{"compound": "MnHfBa2O6", "space_group": "Fm-3m, cubic", "method": "hybrid DFT (HSE06)", "remark": "not the ground state", "total magnetic moment per atom [μB per atom]": 0.30}
{"compound": "wolframite nickel tungstate", "system": "+3% equibiaxial strain in (100), other strain components zero", "method": "DFT (PBEsol)", "remark": "not the ground state", "total magnetic moment per atom [μB per atom]": 0.33}
{"compound": "VSe2 (vanadium diselenide)", "space_group": "P6_3/mmc, hexagonal", "system": "in the unit cell of VS2", "method": "HSE03", "total magnetic moment per atom [μB per atom]": 0.33}
{"compound": "GaV3O8", "space_group": "Cm, monoclinic", "method": "PBEsol+SOC", "total magnetic moment per atom [μB per atom]": 0.17}
{"compound": "InMn2AgTe4", "space_group": "I-42m, tetragonal", "system": "(001) plane strained biaxially by +0.75%", "method": "MS0", "total magnetic moment per atom [μB per atom]": 0.00}
{"compound": "Pt2Ni3Co", "space_group": "P3m1, trigonal", "method": "DFT (r2SCAN)", "total magnetic moment per atom [μB per atom]": 0.80}
{"compound": "MnTlF6", "space_group": "R-3, rhombohedral", "system": "in the unit cell of TlCoF6", "method": "DFT (r2SCAN)", "remark": "doubtful: the run may have ended in a false, metastable or unconverged electronic or spin state", "total magnetic moment per atom [μB per atom]": 0.25}
{"compound": "Mg6NbV2Pb3", "space_group": "C2/m", "method": "optB86b-vdW", "total magnetic moment per atom [μB per atom]": 0.36}